Computed values

When a surface Si atom (bonded to 3 Si, and to N of the adsorbate; 0.4 Å below the adsorbate-free surface's top heavy atom; one of 2 alike) beside intact adsorbed Hf(NEtMe)4 on clean Si(100)-p(2×2) with buckled dimers (surface coverage 0.42 nm⁻²) is calculated with r²SCAN+rVV10, the shortest bond length Si-Si is 2.34 Å, the longest bond length Si-Si is 2.37 Å and the bond length Si-N (to the adsorbate) is 1.86 Å.